NH2/NH-terminated β-Si3N4(0001) (6.0 NH2/nm², 6.0 NH/nm²), etch step (*N)2(*NH)Si(OH) + H2O(g) + NH3(g) → (*N)(*NH)Si(OH)2 + *NH + NH3(g) (H2O breaking the Si-N back bond (to *N), with NH3 as the proton's relay), periodic slab with a lateral area of 1.50 nm² / RPBE//r²SCAN+rVV10 (remark: not checked against measurements; a better way to the gas may need less) / desorption energy of the gaseous product: 0.06 eV
low-cristobalite SiO2(101) with 4.9 F per nm², etch step (*O)SiF3 + Cl(g) → *O• + SiClF3(g) (Cl• breaking the last Si-O back bond, from the Si side; once the site has reacted with 2 HF), lateral cell area of 1.63 nm² / HSE06-D3(BJ)//r²SCAN+rVV10 (remark: not checked against measurements) / desorption energy of the gaseous product: 0.38 eV